Calculated properties

[DD-PBE0 on HSE06 geometries] AlN (aluminum nitride), Be–B defect pair (Be_{Al}–B_{Al}), charge 0, spin 1/2, about C1 symmetry, nucleus: Be with 3 N at 1.70 to 1.71 Å, part of the defect, 2.74 Å from the atom with the most spin: isotropic ⁹Be hyperfine coupling a = 1.07 MHz, axial ⁹Be hyperfine coupling b (A∥ = a + 2b) = -0.53 MHz, quadrupole coupling eQVzz/h of ⁹Be = 2.13 MHz, net spin on the atom (in its Voronoi cell) = 0.008 electrons